First-principles data

## BiInSe3 [Pnma], (001) surface, 13.5 Å film
GGA-PBEsol results
valence band maximum below the vacuum level: 5.47 eV